Simulation summary

- amorphous Al2O3 with 7.2 OH groups/nm², Cl atom (bonded to B; accepting an H bond from O; one of 3 alike) of intact adsorbed BCl3, adsorption density 0.90 nm⁻²: r2SCAN ΔSCF on r2SCAN+rVV10 geometries (remark: its lab check passed, but had no case like this; one small patch, and a learned potential made the glass; the surface is metastable, as it has a lower form; a bond of the surface opens) BE(Cl 2p3/2) relative to E_vac of the surface prior to adsorption (single-line experimental calibration) 204.19 eV
- Cu/Cu(111), single adatom at a B-type step with alternating Cu and Mn edge atoms: transition-state theory on r2SCAN+rVV10 with PBEsol's prefactor (remark: this method missed its lab check on barriers; the added element's arrangement is assumed) terrace diffusion hop rate per path at 25 °C 8.6e+10 s⁻¹
- amorphous In-Ga-Zn oxide (In:Ga:Zn = 1:3:2), Ga atom (bonded to 4 O; 3.66 Å from the defect) at an O vacancy holding one H (charge -1; as H on metal; the missing O was bonded to 1 In, 1 Ga and 2 Zn; nearest metals Zn at 1.4 Å, Ga at 1.6 Å, Zn at 2.3 Å, In at 2.4 Å and Ga at 3.4 Å): r2SCAN (remark: not checked against measurements; a learned potential made the glass; it may ionize in a larger cell; metals trap two of the electrons, and in HSE06 such forms are almost never as stable as charge +1; without the cell's charged background, about 0.2 eV higher per unit of positive charge; with the core hole its sign may differ) initial-state Ga 1s core-level binding energy shift relative to the Ga average in the defect-free film 0.39 eV, defect-induced initial-state shift in the Ga 1s binding energy of the same atom -0.03 eV
- cubic zinc-blende GaN with 12.5% of the cations substituted by Ca and 12.5% by Si, no applied stress, one SQS realization with cell contents Ga36Ca6Si6N48: r2SCAN (remark: not checked against measurements) a-axis lattice constant 4.543 angstrom
- protolytic elimination of CH4 from Ga(CH3)3 + HI to form Ga(CH3)2I in the gas phase: transition-state theory with Eckart tunneling on CCSD(T)//ωB97X-D3(BJ) (remark: the same calculation in ωB97M-V missed its lab check on rates; its basis overbinds saddles with such heavy atoms, so the barrier is probably too low) log10 of the high-pressure-limit rate constant (cm³ molecule⁻¹ s⁻¹) at 100 °C -15.8, log10 of the high-pressure-limit rate constant (cm³ molecule⁻¹ s⁻¹) at 200 °C -15.2, log10 of the high-pressure-limit rate constant (cm³ molecule⁻¹ s⁻¹) at 300 °C -14.8, log10 of the high-pressure-limit rate constant (cm³ molecule⁻¹ s⁻¹) at 400 °C -14.4
- initially bare Ge(100), with buckled dimers (p(2×2)), after adsorbing 4.7 HBr per nm², 1.28 nm² cell: r2SCAN+rVV10 (remark: a rebuilt layer, which a real surface needn't reach; this method missed its lab check on level shifts) vacuum level shift relative to the unmodified surface, referenced to the electrostatic potential deep in the slab 0.87 eV
- cleavage of the Si–N bond by aqueous HF2⁻ in the Si(CH2SiH3)(OH)2-NHSiH3 cluster model of SiCN, plus 3 explicit H2O, etchant conc. 1 M, proceeding associatively: ωB97M-V/C-PCM//B3LYP-D4 (remark: this method missed its lab check) Gibbs energy change ΔG for forming the prereaction complex from the separated reactants at 25 °C 16.5 kJ/mol, ΔG of TS1 for Si-F bond formation at 25 °C with respect to the separate reactants 77.2 kJ/mol, relative Gibbs energy of the intermediate adduct (25 °C, separated reactants taken as zero) 18.9 kJ/mol, G(product complex) − G(separated reactants) at 25 °C -19.3 kJ/mol
- CoI(g) + e⁻ → Co⁻(g) + I(g): r2SCAN-D4//ωB97X-D3(BJ) (remark: not checked against measurements; includes a large, rough spin-orbit shift) thermodynamic threshold energy at 0 K 1.89 eV